Simulation summary

[r²SCAN] wurtzite zinc oxide, (Cu_{Zn}–F_{O}) defect complex, charge 0, atom: Zn with 3 O at 1.93 to 1.94 Å and 1 F at 2.08 Å, 2.1 Å from the defect: net Bader charge on Zn in the ground state = 1.29 e, shift in the QTAIM atomic charge of Zn from its value in the defect-free crystal = 0.02 e
[r²SCAN on r²SCAN+rVV10 geometries] amorphous InGaZnO4 with 6.9 OH per nm², surface Zn atom (bonded to 4 O; 2.6 Å below the adsorbate-free surface's top heavy atom; one of 2 alike) beside reacted SiMe3Cl (split into C3H9Si (on O) and Cl (on In)), coverage 0.86 per nm² (remark: one small patch, and a learned potential made the glass; the surface is metastable, as it has a lower form; other products may be lower): Zn Bader charge (ground state) = 1.29 e, Bader charge of Zn with the core hole (hole charge included) = 1.89 e